Crystal	Space group	Theory	Result
cubic F6K2LiV	No. 225	r²SCAN+U	V/N 12.8 Å³ per atom
cubic AsPdSb	No. 198	r2SCAN	calculated Eg 0.00 eV
orthorhombic HNO3	No. 36	r²SCAN+rVV10	total magnetic moment per atom 0.00 μB per atom
rhombohedral CaNiO3	No. 148	r2SCAN	V/N 11.2 Å³ per atom